Calculated properties

Task: estimate the HSE06 result for SnHgAsSb (R3m, no. 160) (remark: doubtful: it includes the strain energy of another functional's geometry).
Answer: energy of formation -0.02 eV/atom

Q: What does r2SCAN+SOC give for MoWC (P-3m1, no. 164)?
A: The energy of formation is -0.03 eV/atom.